DFT results

ZrPt<sub>2</sub>Se<sub>6</sub> [C2/m, monoclinic], +2.4% biaxial strain parallel to (001)
functional: HSE06+D3
longest distance from Pt to its first shell of neighbours: 2.564 Å